crystal & case & theory & remark & ΔQ (+1/0) [amu^½ Å] & largest atom displacement on changing charge state, +1/0 [Å] \\
\hline
cadmium(II) telluride & V$_{Te}$ center, spin state with total moment 1 μB for defect charge +1 and 0 μB for defect charge 0 & hybrid DFT (HSE06) & one charge is never the lowest (negative U) & 18.52 & 1.42 \\